DFT results

[TM] rhombohedral LaAlO3 (R-3c), V substituting for La, 1 in 8: total spin moment per cell = 2 μ_B, maximum local spin moment = 1.798 μ_B
[r²SCAN+rVV10] clausthalite (lead selenide), Te_Pb, 1 of 16 replaced (remark: doubtful: the moment doesn't fit the electron count, so bands are partly filled on this k-mesh): total spin moment per cell = 1 μ_B, maximum local spin moment = 0.454 μ_B